[DFT-PBEsol] K2AgSbO4 (I-4), -2% biaxial strain in the (001) plane (remark: doubtful): mean clamped-ion dielectric constant = 3.910, zero-frequency electronic refractive index (directional average) = 1.977
[DFT-PBEsol] tetragonal silver metaniobate (AgNbO3) (P4mm, no. 99): median photon energy of the optical transitions = 5.278 eV
[PET-OMat-S (machine-learned potential)] tetragonal Mg1 Pt2 Si1 (I4/mmm, no. 139): E_f = -0.61 eV atom⁻¹
[SevenNet-l3i5 (machine-learned potential)] orthorhombic Pb1 S2 Ti1 Zr1 (Cmcm, no. 63): lowest optical phonon frequency at Γ (imaginary shown as negative) = 38.62 cm-1
[DFT-PBEsol] monoclinic Bi5 O12 Ti2 (C2/m, no. 12): E_f = -1.81 eV atom⁻¹
[DFT (LDA)] orthorhombic C1 F1 N2 Sc1 (Cmcm, no. 63): polycrystalline shear wave velocity = 4.177 km s⁻¹, θ_D^el = 647.4 K
[PET-OMat-S (machine-learned potential)] rhombohedral In1 Lu2 N5 Sc2 (R3m, no. 160): V/N = 12.6 Å³ per atom
[LAK] trigonal platinum monoboride (PtB) (P-3m1, no. 164): electronic DOS in a window of about ±0.2 eV centered on the Fermi energy = 0.085 states/eV per atom
[DFT-PBEsol] tetragonal Mg1 Pb4 S3 Se2 (I4mm, no. 107): V/N = 25.4 Å³ per atom
[HSE03] KNa2TlBr3Cl (Pm): hole eff. mass (directional harmonic avg.) = 1.555 m0, isotropic shear modulus μ (Hill approximation) = 9.01 GPa, E_VRH = 23.15 GPa, frequency of the highest optical mode at Γ in the computed cell = 164.8 cm-1, mixing energy relative to KNa2TlCl4 and KNa2TlBr4 in the P2/m structure = 4.020 meV/atom, ν_VRH = 0.285
[DFT-r2SCAN] tetragonal Al1 Ta1 Zn1 (P4/nmm, no. 129): electronic DOS in a window of about ±0.2 eV centered on the Fermi energy = 0.443 states/eV per atom, direction-averaged Drude plasma frequency = 5.214 eV, basal-plane Drude plasma energy ħω_p = 5.824 eV, intraband plasma energy for polarisation parallel to the c axis = 3.705 eV, (ρλ)_avg over directions = 12.24 10⁻¹⁶ Ω m², resistivity–mean free path product in the basal plane = 9.806 10⁻¹⁶ Ω m²
[DFT-HSE06] AuInGa2 (P4/mmm): B_0 = 53 GPa
[r2SCAN+D3(BJ)-ATM] orthorhombic F4 La1 Lu3 Se4 (Imm2, no. 44): V/N = 18.2 Å³ per atom
[DFT-r2SCAN] hexagonal C1 Hf1 Sn1 Zr1 (P63mc, no. 186): electronic DOS in a window of about ±0.2 eV centered on the Fermi energy = 0.372 states/eV per atom
[DFT-PBEsol] YAu2As2 (P-3m1): lowest optical phonon frequency at Γ (imaginary shown as negative) = 51.90 cm-1
[SevenNet-0 (machine-learned potential)] trigonal Al1 As3 Ga7 N5 (P3m1, no. 156), -4.5% biaxial strain in the (0001) plane: E_strained − E_unstrained = 18.71 meV/atom, mean biaxial stress (tension positive) = -4.007 GPa
[DFT-PBEsol] orthorhombic Ca2 Ni1 Pd1 Zn1 (Imm2, no. 44): E_f = -0.44 eV atom⁻¹
[r2SCAN+D4] ZnGa2Se3S (Cm) (remark: doubtful): hole eff. mass (directional harmonic avg.) = 0.370 m0
[AM05] TiAs (P-6m2): V/N = 16.9 Å³ per atom
[PET-OMat-S (machine-learned potential)] trigonal In1 O8 W2 Y1 (P-3m1, no. 164) (remark: without LO-TO splitting): highest Γ-point phonon frequency = 942 cm-1
[BEEF-vdW] tetragonal Pd3 Pt4 Si1 (I4/mmm, no. 139): calculated band-gap energy = 0.00 eV
[DFT-PBEsol] monoclinic Hg3 Se4 Te2 Zn3 (Cm, no. 8), at 2 GPa (remark: without LO-TO splitting): highest Γ-point phonon frequency = 221 cm-1
[DFT-r2SCAN] tetragonal In1 La1 Si1 Zn2 (I4mm, no. 107), on the lattice of Mg2LaInSi: calculated band-gap energy = 0.00 eV
[DFT-HSE06] Zr5In3 (Cmmm), on the lattice of Ti5In3: electronic DOS in a window of about ±0.2 eV centered on the Fermi energy = 0.501 states/eV per atom